Crystal & Space group & Case & measured & Method & Remark & Average electron effective mass [mₑ] \\
\hline
Cd1 Hg1 Mg1 O3 & Cc & - & - & MS0 & - & 0.16 \\
ordered GaTe$_{0.5}$Se$_{0.5}$ & P6$_{3}$mc & two-dimensional (2D) nanosheet, number of layers: 1 & - & HSE06+D3 & - & 0.16 \\
Al5 As5 In1 P1 & Cm & - & - & DFT-PBEsol & doubtful & 0.31 \\
bismuth aluminum gallium oxide Bi₄AlGa₃O₁₂ & P2 & - & - & DFT-r2SCAN & - & 0.36 \\
Bi3 K2 Mg4 Rb2 Sb1 & I4mm & - & - & r2SCAN+rVV10 & - & 0.11 \\
ordered Cs$_{0.2}$Rb$_{0.8}$F & C2/m & - & - & DFT-PBEsol & - & 0.45 \\
Al5Ga3P4As4 & Cm & - & - & DFT-HSE06 & - & 0.25 \\
Cu2 S3 Zr1 & P2$_{1}$/m & - & - & rVV10 & - & 0.74 \\
ordered CrSeCl$_{0.5}$I$_{0.5}$ & Pmm2 & - & - & DFT-HSE06 & doubtful & 0.62 \\
InGaAl8N10 & P4/m & - & - & DFT-PBEsol & - & 0.38 \\
HgNO3I & Pnma & - & - & OFR2 & - & 0.59 \\
stishovite (SiO$_{2}$) & - & - & SiO2 (amorphous): electron mass 0.5 m_e (film, tunnelling effective mass, thermally grown thin oxide, Fowler-Nordheim tunnelling) & DFT-PBEsol & - & 0.43 \\
As2 Se3 & P$\bar{3}$m1 & two-dimensional (2D) nanosheet, N = 3 layers & - & r2SCAN+D3(BJ) & - & 0.11 \\
Ti3Pd4Sb4 & I-42m & - & - & DFT-r2SCAN & - & 1.25 \\
ordered Mg$_{0.5}$Zn$_{1.5}$GaPN$_{4}$ & P1 & - & - & DFT-PBEsol & - & 0.30 \\
Hg1 Pb3 Se5 Sn1 & Cm & - & - & DFT-r2SCAN & doubtful & 0.17 \\
SrSiAs2 & I-42d & - & - & N12-SX & - & 0.38 \\
S1 Se1 Tl1 Y1 & P6$_{3}$mc & - & - & r2SCAN+SOC & - & 0.70 \\
Br6 Ge1 Pb2 & P$\bar{3}$1m & - & - & vdW-DF3-opt1 & - & 0.36 \\
Bi5SbTe2S7 & Cm & - & - & r2SCAN+D3(BJ) & - & 0.19 \\
H1 I2 Y1 & R3m & - & - & DFT-r2SCAN & doubtful & 0.84 \\
ordered LiSr$_{0.5}$Ca$_{0.5}$MgSiN$_{3}$ & C2 & - & - & DFT-HSE06 & - & 0.39 \\
Br4 Co1 Rh3 Te4 & R3m & - & - & HLE17 & - & 0.96 \\
ordered Ga$_{0.125}$Al$_{0.875}$Sb$_{0.875}$As$_{0.125}$ & Pmm2 & - & - & DFT-PBEsol & - & 0.08 \\